- (130) Rb16K15InO8Cl16 surface (Cm): r2SCAN+rVV10 surface formation energy 0.24 J/m^2
- (12-1) Na7Be8MnSiO4(AsO4)7 surface (C2): DFT (r2SCAN) surface formation energy 0.88 J/m^2
- ZnAl2Te4 (Pmn2_1): r2SCAN+rVV10 total magnetic moment per atom 0.00 μB per atom
- (001) HfSiAs surface (P4/nmm): DFT (r2SCAN) (remark: on (001), next to As) r2SCAN H2(g) dissociative chemisorption barrier 0.99 eV, H2 dissociation TS energy (r2SCAN) 0.99 eV, r2SCAN dissociative adsorption energy of H2 (adjacent fragments) -0.46 eV
- Pt2AlGe (P2_1/c): DFT (r2SCAN) total magnetic moment per atom 0.00 μB per atom
- Cu24PaAs7S32 (P-42m): r2SCANh total magnetic moment per atom 0.00 μB per atom
- CaNi3Zn8 (I4_1/amd): DFT (r2SCAN) crystallographic density Dx 7.12 g/cc, energy relative to competing phases 51 meV per atom, E_coh per atom 2.55 eV atom⁻¹, density of states at the Fermi energy 0.48 per eV per atom
- MgAl2SiC3 (Pmmn): DFT (r2SCAN) total magnetic moment per atom 0.00 μB per atom